First-principles data

Within r2SCAN+rVV10, the band of the bend of NH bonded to Hf and Si (one mode per cell) at the reacting site after the step N-H* + Hf(MeCp)2Me(OMe) → N-Hf(MeCp)2(OMe)* + CH4 on β-Si<sub>3</sub>N<sub>4</sub>(0001) covered with NH<sub>2</sub> (6.0 nm⁻²) and NH (6.0 nm⁻²) (1.5 nm² cell) (remark: the product may have lower forms) is found to have a share of the named motion in the band of 77 %.

The band of the rock of SiH3 bonded to Si (2 modes per cell) at the reacting site after the step Si2H6(g) → Si2H5* + H* (at two bonded surface atoms (bare Si and bare Si)) on Si(110) covered with hydrogen except at the reacting site (1.3 nm² cell) was studied in r2SCAN+rVV10 (remark: the product may have lower forms), where its share of the named motion in the band equals 62 %.

Within r2SCAN+rVV10, the band of the bend of CH bonded to two C and Hf (mixed with the C-C stretch of CH bonded to two C and Hf; the 2nd highest in wavenumber of 5 such; 2 modes per cell) at the reacting site before the step O-H* + O-Hf(C5H5)(NMe2)2* → (O)2Hf(C5H5)(NMe2)* + HNMe2 (earlier: HfCp(NMe2)3 binds at O-H and loses NMe2 as HNMe2) on a-SiO<sub>2</sub> (4.1 OH/nm²) (1.5 nm² cell) (remark: one small patch, and a learned potential made the glass) is found to have a share of the named motion in the band of 75 %.

Within r2SCAN+rVV10, the band of the skeletal bend at Al bonded to six O (mixed with the Hf-O stretch of O bonded to three Al and Hf; antisymmetric Al-O stretch of O bonded to three Al and Hf; one mode per cell) at the reacting site after the step HfCl4 → HfCl3* + Cl* on adsorbate-free (0001) surface of the α polymorph of Al<sub>2</sub>O<sub>3</sub> (1.4 nm² cell) (remark: the product may have lower forms) is found to have a share of the named motion in the band of 27 %.

Within r2SCAN+rVV10, the band of the scissor of CH2 bonded to C and N (mixed with the antisymmetric deformation of CH3 bonded to C; antisymmetric deformation of CH3 bonded to N; 3 modes per cell) at the reacting site after the step O-H* + Hf(NEtMe)4 → O-Hf(NEtMe)3* + HNEtMe on (OH + H)/Ge(100)-(2×1) with one pair on every dimer and all pairs oriented alike along the row (1.3 nm² cell) (remark: the product may have lower forms) is found to have a share of the named motion in the band of 49 %.

The band of the skeletal bend at Mo bonded to five C and O (mixed with the skeletal bend at O bonded to C and Hf; skeletal bend at C bonded to Mo and O; the 3rd highest in wavenumber of 3 such; one mode per cell) at the reacting site after the step Mo(CO)6 → Mo(CO)5* + CO on hydroxylated monoclinic HfO<sub>2</sub>(-111) with terminal and bridging OH densities of 2.3 and 2.3 nm⁻² respectively (1.3 nm² cell) was studied in r2SCAN+rVV10 (remark: the product may have lower forms), where its share of the named motion in the band equals 34 %.